Calculations on orthorhombic V₂O₅ (space group Pmmn, no. 59) (evaluated at temperature T = 300 K) with r²SCAN+rVV10 yield a median speed (heat carriers along the worst direction) of 2.0 km/s and a median lifetime (heat carriers along the worst direction) of 3.4 ps.

Calculations on the silver niobium sulfide AgNbS₃ (space group Cmcm, no. 63) (evaluated at temperature T = 300 K) with r2SCAN meta-GGA yield a median speed (heat carriers along the worst direction) of 1.6 km/s and a median lifetime (heat carriers along the worst direction) of 8.8 ps.

Calculations on SrMnPtO6 (space group P312) (at 600 K) with r2SCAN meta-GGA yield a median speed (heat carriers along the worst direction) of 1.6 km/s and a median lifetime (heat carriers along the worst direction) of 5.4 ps.

With r²SCAN+U+rVV10, we obtain for the cobalt oxide CoO₂ (space group C2/m, no. 12) (evaluated at temperature T = 600 K) a median speed (heat carriers along the worst direction) of 1.5 km/s and a median lifetime (heat carriers along the worst direction) of 13 ps.

Calculations on tetragonal Ba₂YCu₃O₆ (space group P4/mmm, no. 123) (evaluated at temperature T = 600 K) with r2SCAN meta-GGA yield a median speed (heat carriers along the best direction) of 2.0 km/s and a median lifetime (heat carriers along the best direction) of 1.9 ps.

With r²SCAN+rVV10, we obtain for the cesium manganese titanium selenide Cs₂MnTiSe₄ (space group Fddd, no. 70) (evaluated at temperature T = 300 K) a median speed (heat carriers along the best direction) of 1.5 km/s and a median lifetime (heat carriers along the best direction) of 2.5 ps.

With r2SCAN meta-GGA, we obtain for La₃AsO₃ (space group C2/m, no. 12) (evaluated at temperature T = 600 K) a median speed (heat carriers along the best direction) of 1.7 km/s and a median lifetime (heat carriers along the best direction) of 2.5 ps.

Calculations on Li2MgGeO4 (space group Pmn21) (at 300 K) with r2SCAN meta-GGA yield a median speed (heat carriers along the worst direction) of 2.5 km/s and a median lifetime (heat carriers along the worst direction) of 21 ps.

With r²SCAN+rVV10, we obtain for Ba2InSbO (space group P21/m) (at 300 K) a median speed (heat carriers along the best direction) of 1.4 km/s and a median lifetime (heat carriers along the best direction) of 11 ps.

Calculations on MnAsSe₄ (space group C2/m, no. 12) (evaluated at temperature T = 600 K) with r²SCAN+rVV10 yield a median speed (heat carriers along the best direction) of 2.1 km/s and a median lifetime (heat carriers along the best direction) of 7.6 ps.

With r2SCAN meta-GGA, we obtain for V2C (space group P-3m1) (at 600 K) a median speed (heat carriers along the worst direction) of 3.3 km/s and a median lifetime (heat carriers along the worst direction) of 14 ps.

Calculations on CaHBr (space group P4/nmm, no. 129) (evaluated at temperature T = 300 K) with r²SCAN+rVV10 yield a median speed (heat carriers along the worst direction) of 1.1 km/s and a median lifetime (heat carriers along the worst direction) of 6.3 ps.

Calculations on the strontium zirconium selenide SrZrSe₃ (space group Pnma, no. 62) (evaluated at temperature T = 300 K) with r²SCAN+rVV10 yield a median speed (heat carriers along the worst direction) of 1.5 km/s and a median lifetime (heat carriers along the worst direction) of 7.1 ps.

Calculations on the vanadium sulfide VS₃ (space group P2₁/m, no. 11) (evaluated at temperature T = 600 K) with r²SCAN+rVV10 yield a median speed (heat carriers along the worst direction) of 1.8 km/s and a median lifetime (heat carriers along the worst direction) of 21 ps.

Calculations on the yttrium tungsten nitride YWN₃ (space group Cmcm, no. 63) (evaluated at temperature T = 300 K) with r2SCAN meta-GGA yield a median speed (heat carriers along the best direction) of 2.7 km/s and a median lifetime (heat carriers along the best direction) of 15 ps.

Calculations on CsBeCrSe3 (space group Cmcm) (at 300 K) with r²SCAN+rVV10 yield a median speed (heat carriers along the best direction) of 1.6 km/s and a median lifetime (heat carriers along the best direction) of 6.4 ps.